LDA run on Ba3MgSe9Ta2 (space group No. 164) (remark: doubtful: it includes the strain energy of another functional's geometry) finished: formation energy = -1.25 eV per atom
PET-OMat-S (machine-learned potential) run on Cu6Ni (space group No. 166) finished: formation energy = 0.04 eV per atom
N12 run on Ba6SnO8 (space group Fm-3m) finished: formation energy = -2.34 eV per atom
MACE-MPA-0 (machine-learned potential) run on Al5Pt2Ta (space group No. 139) finished: formation energy = -0.61 eV per atom
LDA run on AgCu (space group No. 123) (remark: doubtful: it includes the strain energy of another functional's geometry) finished: formation energy = 0.13 eV per atom
TM run on Ti2NiSi2 (space group P4/mbm) finished: formation energy = -0.86 eV per atom
r²SCAN run on Co2GaSnZn2 (space group No. 38) finished: formation energy = -0.05 eV per atom
MACE-MPA-0 (machine-learned potential) run on NiTa4 (space group No. 69) finished: formation energy = -0.06 eV per atom